As on Ga's site with added H near the interface of Al2O3 on cation-terminated In0.5Ga0.5As(001), 3.1 Å below interface 1 on the In0.5Ga0.5As side, top Al2O3/cation-terminated In0.5Ga0.5As(001) interface by HISS (remark: one site in one model; shallow levels aren't counted; the passivant doesn't stay bonded at the defect) → stable charge across the gap of In0.5Ga0.5As 1 e